TiInNiSe₃ (P2₁/m, #11)
functional: r²SCAN
Ni 3d orbital occupancy per atom: 8.8
E_F-referenced center of mass of the occupied Ni 3d partial DOS: -1.79 eV
In 5s orbital occupancy per atom: 1.7
E_F-referenced center of mass of the occupied In 5s partial DOS: -3.60 eV
In 5p orbital occupancy per atom: 1.1
Ti 3d orbital occupancy per atom: 2.8

CrNbTa₄ (P4/mmm, #123)
functional: r²SCAN
Ta 5d orbital occupancy per atom: 4.0
E_F-referenced center of mass of the occupied Ta 5d partial DOS: -1.86 eV
Nb 4d orbital occupancy per atom: 4.4
E_F-referenced center of mass of the occupied Nb 4d partial DOS: -1.74 eV
Cr 3d orbital occupancy per atom: 5.2
E_F-referenced center of mass of the occupied Cr 3d partial DOS: -1.45 eV